Sc2Ti2CBi2, (001) film, about 15 Å thick (on the ordered crystal's own axes), with Hf for the outermost Sc / MS-PBEl / theoretical energy band gap 0.00 eV
monoclinic Cu3AgZn2Zr2Se8 (C2) / DFT-HSE06 / theoretical energy band gap 1.72 eV
Y2PdAs2 (P63mc), (10-10) surface, 7.4 Å film / DFT-HSE06 / theoretical energy band gap 0.00 eV
orthorhombic ZnSnN2 (Pna21) / DFT-HSE06 / theoretical energy band gap 1.34 eV
(001)-oriented monoclinic Mg4PdBi surface (C2/c), d_slab = 10.5 Å / TM / theoretical energy band gap 0.00 eV
(100)-oriented monoclinic SrZn2Sn2 surface (P21/m), d_slab = 18.7 Å / HSEsol / theoretical energy band gap 0.00 eV
monoclinic ZrSSe (P2/m) / HISS / theoretical energy band gap 1.49 eV; vs expt.: ZrSSe (P-3m1): band gap = 1.46 eV (single crystal, n-type, approximate)
(110)-oriented tetragonal Ru2Rh2NiAl5 surface (P4mm), d_slab = 6.3 Å / DFT-r2SCAN / theoretical energy band gap 0.00 eV